Calculated properties

With DFT (PBEsol), we obtain for Co substituting for Al in B8 aluminium phosphide (1 in every 18 substituted) an energy of substitution of 0.64 eV.

With DFT (PBEsol), we obtain for Sn substituting for Nb in CrNbCN in R3m (1 in every 7 substituted) a density of states N(E) averaged over approximately E_F ± 0.4 eV of 0.489 states/eV per atom, an electron spin polarization in an energy window around E_F of 35.03 %, a cell spin magnetic moment of 13.22 μ_B and a maximum local spin moment of 1.962 μ_B.

With BLYP, we obtain for a neutral Sc vacancy in a sheet of ScInS3 (20-atom simulation cell) (remark: doubtful: the cell, or its vacuum, may be too small for this result) a maximum local spin moment of 0.442 μ_B.

With HSE06 hybrid DFT, we obtain for a (100) slab of Cu5Zn2Al in I4/mmm (5.6 Å thick layer) a calculated VBM–CBM gap of 0.00 eV.

With r2SCAN+SOC, we obtain for Ti3W3Al2C4 in P3m1 a ΔH_f of -0.47 eV/atom.

Calculations on TaW2Mo2 in R-3m with OFR2 yield a density of states N(E) averaged over approximately E_F ± 0.2 eV of 0.422 states/eV per atom.

Calculations on Bi2Sb6Te9S3 in Pm with r2SCAN meta-GGA (remark: doubtful: it includes the strain energy of another functional's geometry) yield a ΔH_f of -0.15 eV/atom.

With BEEF-vdW, we obtain for Pb2Sn2S3Te in Pmm2 a volume per atom of 29.5 Å^3/atom.